{"compound": "NbTiPt6", "space_group": "P4/mmm, #123", "method": "MACE-MPA-0 (machine-learned potential)", "ΔE_f [eV/atom]": -0.69}
{"compound": "SnPbMg2Se2Te2", "space_group": "P3m1", "system": "-3% biaxial strain in the (0001) plane", "method": "r2SCAN", "volume [Å^3/atom]": 30.7}